First-principles data

Within r2SCAN, BiCu2MgY4 [I4/mcm] (element: F) is found to have a mean binding energy of F in the voids of 5.57 eV per atom, a swelling on filling with F of 2.5 %, a F atoms taken up per formula unit of 1, an energy above rivals once filled with F of 17 meV per atom and a mean binding energy of the F that fills it of 5.57 eV.

Within r²SCAN+rVV10, Bi2OsGd6 [P-62m] is found to have a mean binding energy of F in the voids of 5.12 eV per atom, a swelling on filling with F of 3.1 %, an energy above rivals once filled with F of 76 meV per atom, a mean binding energy of the F that fills it of 5.12 eV, a size of the change of volume for each F atom added of 7.8 Å³ and a F atoms taken up per formula unit of 1.

Pm2Ac3AsS3 [P3m1] (element: F) was studied in r²SCAN+rVV10 (remark: 4f levels left out), where its mean binding energy of F in the voids equals 5.96 eV per atom, its swelling on filling with F equals 0.7 %, its F atoms taken up per formula unit equals 1, its energy above rivals once filled with F equals 56 meV per atom and its mean binding energy of the F that fills it equals 5.96 eV.